| Formula | Symmetry | System | measured | Theory | Remark | Result |
|---|---|---|---|---|---|---|
| Pt2PdNiSi4 | Pm | +2.4% biaxial strain in the (100) plane | - | PBE | - | density of states within about 0.2 eV of the Fermi level 0.336 states/eV per atom; energy relative to the unstrained cell 14.15 meV/atom; mean in-plane stress, positive in tension 6.168 GPa |
| FePtPd2 | F-43m, #216 | - | - | r2SCAN | - | density of states within about 0.2 eV of the Fermi level 0.591 states/eV per atom; mean Fermi velocity 3.404 10⁵ m/s; spin polarisation near the Fermi level -29.66 %; largest spin moment on one atom 3.467 μB |
| In | I-43d, #220 | - | - | r2SCAN | - | density of states within about 0.2 eV of the Fermi level 0.478 states/eV per atom |
| Ga2NP | P-6m2 | - | - | LDA | doubtful | density of states within about 0.2 eV of the Fermi level 0.075 states/eV per atom |
| WAs2 | C2/m, #12 | +3% [100] uniaxial strain | - | PBEsol | - | density of states within about 0.2 eV of the Fermi level 0.459 states/eV per atom |
| SiPb | F-43m | - | - | PW91 | - | density of states within about 0.2 eV of the Fermi level 0.109 states/eV per atom; energy relative to the I-4m2 structure -130.6 meV/atom |
| Cr2Fe2C | P4/mmm | -2% uniaxial strain along [001] | - | PBE | doubtful: the average over energy may be far from the value at the Fermi level itself, and can even change the other way | density of states within about 0.2 eV of the Fermi level 0.915 states/eV per atom |
| Fe2Co3Ni3 | Pmmm | - | - | PBEsol | - | density of states within about 0.2 eV of the Fermi level 0.853 states/eV per atom; spin polarisation near the Fermi level -55.02 %; largest spin moment on one atom 2.647 μB |
| Nb | Im-3m | - | - | LDA | - | density of states within about 0.2 eV of the Fermi level 1.455 states/eV per atom; mean Fermi velocity 5.819 10⁵ m/s |
| FeCO3 | R-3c | on the lattice of CoCO3 | unstrained FeCO3 (calcite type, R-3c): ordered moment = 5 μB (for Fe, neutron diffraction) | LDA | - | density of states within about 0.2 eV of the Fermi level 0.942 states/eV per atom; spin polarisation near the Fermi level -100 %; largest spin moment on one atom 3.538 μB |
| AgS | C2/c, #15 | -2.4% (001) biaxial strain, out-of-plane dimension fixed | - | PBEsol | - | density of states within about 0.2 eV of the Fermi level 0.368 states/eV per atom; mean Fermi velocity 5.859 10⁵ m/s; energy relative to the unstrained cell 10.48 meV/atom; mean in-plane stress, positive in tension -3.799 GPa |
| Zn3FeBr8 | - | 2D form | - | PBEsol | - | density of states within about 0.2 eV of the Fermi level 0.449 states/eV per atom; spin polarisation near the Fermi level -100 %; largest spin moment on one atom 3.438 μB |
| In2PSb | Cm | -1.5% biaxial strain in the (001) plane | - | PBEsol | - | density of states within about 0.2 eV of the Fermi level 0.400 states/eV per atom |
| Ba2HfReO6 | P4/mmm, #123 | - | - | PBE+SOC | - | density of states within about 0.2 eV of the Fermi level 0.266 states/eV per atom |
| TaCr3Si4 | R3, #146 | - | - | PBE | - | density of states within about 0.2 eV of the Fermi level 0.868 states/eV per atom |
| Sc2Sb2SeSTe4 | Imm2, #44 | - | - | PBE | doubtful | density of states within about 0.2 eV of the Fermi level 0.470 states/eV per atom |